DFT results

the reaction NBN* → BN* + N* on Ru(0001); harmonic transition-state theory on RPBE//rev-vdW-DF2; log10(k_f/s⁻¹) at 200 °C: 0.6; log10(k_f/s⁻¹) at 300 °C: 2.8; log10(k_f/s⁻¹) at 400 °C: 4.3; base-10 logarithm of the per-site reverse rate constant in s⁻¹ at 300 °C and unit coverages: -0.9
polar o-Hf0.5Zr0.5O2 with 6.25% of the cations replaced by Ti, (111) layer biaxially strained by 0%, one Hf15Zr15Ti2O64 quasirandom cell, no configurational averaging; r2SCAN+rVV10; O effective coordination number: 3.4; mean bond length at O sites: 2.126 angstrom
amorphous 3:1:2 indium-gallium-zinc oxide, O atom (bonded to 3 In and 1 Zn; 3.56 Å from the defect) at interstitial H (charge -1; as a hydroxyl; nearest metals In at 2.6 Å, In at 2.6 Å, Ga at 2.7 Å, Zn at 2.8 Å and In at 3.1 Å); r²SCAN (remark: such values missed their lab check; a learned potential made the glass; it may ionize in a larger cell; metals trap two of the electrons, and in HSE06 such forms are almost never as stable as charge +1); ¹⁷O quadrupole coupling constant (C_Q): 2.34 MHz; quadrupolar asymmetry parameter η_Q: 0.39
low-density amorphous InGaZnO4 (4.75 g/cm³), Zn atom (bonded to 4 O at 1.98 to 2.10 Å), quenched structure 7, no defects; r2SCAN with semicore states (remark: such values missed their lab check; a learned potential made the glass); ⁶⁷Zn NQCC (C_Q): 13.7 MHz
gas-phase dissociative ionization e⁻ + Sn(nBu)Cl2 → Sn(nBu)Cl + Cl⁺ + 2 e⁻; B2GP-PLYP-D3(BJ)//ωB97X-D3(BJ) (remark: not checked against measurements); thermochemical threshold E_th(0 K): 15.37 eV
alpha-Al2O3 (R-3c), N on O's site, charge 0, spin 1/2, about C2 symmetry, nucleus: O with 4 Al at 1.85 to 1.98 Å, 2.73 Å from the atom with the most spin, mean of 2 alike; r2SCAN on HSE06 geometries (remark: in a test radical the isotropic part was over 25% off the all-electron value); ¹⁷O isotropic hyperfine coupling constant: -2.47 MHz; b(¹⁷O) in A∥ = a + 2b: -2.66 MHz
H-transfer step from adsorbed SiHF to the Ir(211) surface, SiHF* → SiF* + H*; RPBE//rev-vdW-DF2 (remark: not checked against measurements); reaction energy relative to isolated adsorbed species, without coadsorbate interactions: -1.49 eV
interstitial O in amorphous In-Ga-Zn oxide (In:Ga:Zn = 3:1:1), charge -1, with O bonded to Ga at 1.93 Å, In at 2.06 Å, In at 2.18 Å; r²SCAN (remark: a learned potential made the glass; a lower form of another sort isn't counted); Bader effective charge of that O: -1.16 e
N_O defect in a-In-Ga-Zn-O with a cation ratio of In:Ga:Zn = 4:1:1, average over sites; r²SCAN (remark: a learned potential made the glass; not checked against measurements, and a related check on crystals missed; only 7 of 14 sites gave a value; the sites that gave a value needn't be typical); reaction energy ΔE for V_O (charge 0) + ½N2 → filled site (charge -1) with E_F at the conduction band minimum (negative if favourable): 1.08 eV
bare RuO2(110) surface, reaction SiMe3(NMe2) → SiMe3* + NMe2* (dissociative adsorption), 1.18 nm² surface cell; r2SCAN+rVV10 (remark: r2SCAN+rVV10's magnetism here may be an artefact); R(Si-N) in the transition-state geometry, bond broken: 2.08 angstrom; lower bound on ν_imag at the transition state: 41 cm-1
WCl6/t-WSi2(112) (Si-terminated); optB88-vdW//rev-vdW-DF2 (remark: the same calculation in rev-vdW-DF2 missed its lab check on binding energies; some starts fell apart, so it may be short-lived); harmonic Gibbs free energy of adsorption at 10 Pa and 200 °C: -1.20 eV; harmonic Gibbs free energy of adsorption at 10 Pa and 300 °C: -0.96 eV; harmonic Gibbs free energy of adsorption at 10 Pa and 400 °C: -0.73 eV
SnO2 (structure type: anatase), no external stress; HSE06 on r2SCAN+rVV10 geometries (remark: the same calculation in r2SCAN+rVV10 missed its lab check); total energy with respect to the rutile phase: 199.1 meV per formula unit
AbA/CaC/AcA-stacked 3-layer WS2, registry given bottom first, anions in caps; HSE06 on r2SCAN+rVV10 geometries (remark: not checked against measurements); CBM weight on layer 2 from the bottom: 100 %; CBM weight on layer 3 from the bottom: 0.00 %
near-interface oxygen vacancy in a-Al2O3/a-SiO2, d = 4.7 Å from interface 1 into a-SiO2, local coordination 2 × Si; r²SCAN (remark: one site in one model; a lower state of another sort isn't counted; the same calculation in HSE06 missed its lab check); U_eff = E(q+1) + E(q−1) − 2E(q) at q = +1: -2.58 eV
amorphous In-Ga oxide (In:Ga = 1:1), Ga atom (bonded to 4 O at 1.80 to 1.85 Å), defect-free, quenched sample 4; LAK on r2SCAN geometries (remark: such values missed their lab check; a learned potential made the glass); ⁷¹Ga QCC (C_Q): -12.8 MHz
the reaction SiF4* → SiF3* + F* on Si-terminated NbSi2(10-12); optB88-vdW//rev-vdW-DF2 (remark: not checked against measurements); reaction energy relative to isolated adsorbed species, without coadsorbate interactions: -0.26 eV
zinc and molybdenum co-doped AlN, rocksalt phase, at 12.5% and 4.17% of the cation sites, respectively, relaxed lattice parameters and positions (zero stress), one Al40Zn6Mo2N48 SQS, no configurational averaging; LDA (remark: not checked against measurements); lattice constant a: 4.064 angstrom
gaseous SiH(CF3)⁻, doublet, anion of: hydrido(trifluoromethyl)silicon; ωB97X-D3(BJ); q_Hirshfeld(Si): -0.41 e; q_Hirshfeld(H): -0.15 e; q_Hirshfeld(CF3): -0.43 e; Hirshfeld spin population on the Si atom: 0.85; Hirshfeld spin population on the H atom: 0.04; spin population on CF₃ (Hirshfeld): 0.11
Hf replacing one Ni atom in the topmost atomic layer of the Ni-terminated (100) surface of δ-Ni2Si, crystal axes b, a, c in order of increasing length; RPBE on rescaled rev-vdW-DF2 geometries (remark: the same calculation in rev-vdW-DF2 missed its lab check on pure metals); energy change on moving the impurity to this site from an equivalent site 4.4 Å below the surface: -0.16 eV
amorphous In-Ga mixed oxide with a molar In-to-Ga ratio of 3:1, O atom (bonded to 3 In and 1 Ga; 3.04 Å from the defect) at interstitial H (charge +1; as a hydroxyl; nearest metals In at 2.5 Å, In at 2.6 Å, In at 2.8 Å, In at 2.9 Å and In at 2.9 Å); r²SCAN (remark: not checked against measurements; a learned potential made the glass; without the cell's charged background, about 0.2 eV higher per unit of positive charge; with the core hole its sign may differ); initial-state ΔBE(O 1s) vs. the O mean in the defect-free film: 0.20 eV; initial-state chemical shift of the O 1s XPS binding energy from the same atom's defect-free value: 0.06 eV
C dangling bond back-bonded to three Si atoms near the interface of SiO2 on the polar faces of 4H-SiC (model 2), 0.8 Å into the 4H-SiC from interface 2, the C face, (000-1), of 4H-SiC against SiO2, total charge 0, reaction: C• + H2 → C-H + H; r2SCAN+rVV10 + transition-state theory with a kT/h prefactor (remark: one path at one site in one model; the same calculation in HSE06 missed its lab check); log10 of the ZPE-corrected forward rate constant in s⁻¹ at 125 °C: 3.3; log10 of the ZPE-corrected forward rate constant in s⁻¹ at 400 °C: 7.4; log10 k_−1 (k_−1 in s⁻¹, reverse step, ZPE-corrected) at 125 °C: 5.2; log10 k_−1 (k_−1 in s⁻¹, reverse step, ZPE-corrected) at 400 °C: 8.6
a 4-layer stack of InSe in AbbA CaaC AbbA BaaB stacking, sites lettered from the bottom, anions in capitals; rev-vdW-DF2 with spin-orbit coupling (remark: not checked against measurements); CBM weight on layer 1 from the bottom: 24 %; CBM weight on layer 2 from the bottom: 26 %; CBM weight on layer 3 from the bottom: 27 %; CBM weight on layer 4 from the bottom: 23 %
amorphous SiO2 with a surface OH density of 4.1 nm⁻², C atom (in C7H20NSi, which has no bond to the surface; bonded to 2 H, N and C; one of 2 alike) of reacted SiMe3(NEt2) (turned into C7H20NSi (with H from the slab, with no bond to the surface)), adsorption density 0.69 nm⁻²; PBEsol ΔSCF on r2SCAN+rVV10 geometries (remark: not checked against measurements; one small patch, and a learned potential made the glass; the surface is metastable, as it has a lower form; other products may be lower); core-level C 1s binding-energy shift (relative to C bonded to 2 H, N and C in gaseous SiMe3(NEt2)): 0.86 eV
silicon–chlorine bond cleavage in SiCl(OH)2-Cl by HF under aqueous conditions, 3 additional explicit H₂O, etchant at 1 mol L⁻¹, alternative pathway (direct, no adduct) rather than the lowest found; DLPNO-CCSD(T)/CBS//B3LYP-D4 plus ωB97M-V/SMD solvation (remark: this method missed its lab check); largest free energy barrier at 25 °C measured from the reactants or any preceding minimum: 58.9 kJ mol⁻¹